Calculated properties

lone molybdenum adatom on a pseudomorphic Ru monolayer film on W(110)
functional: GGA-PBEsol
remark: the clean slab's structure differs between functionals; the added element's arrangement is assumed
dTS(ad–Ru), shortest, lowest-barrier hop: 2.35 Å
height above the topmost atom of the clean surface at the saddle point of the lowest-barrier hop: 1.07 Å
q_Bader(TS), lowest-barrier hop: 0.42 e
adatom spin moment magnitude (Hirshfeld) at the lowest-barrier hopping saddle point: 0.00 μ_B

individual Cr adatom at the Ru(0001) B-step with triangular microfacets
functional: GGA-PBEsol
remark: functionals disagree on its spin
first-neighbour Ru distance at the step foot: 2.39 Å
Bader net atomic charge at the bottom of the step: 0.60 e
magnitude of the Hirshfeld spin moment at the step's foot: 2.58 μ_B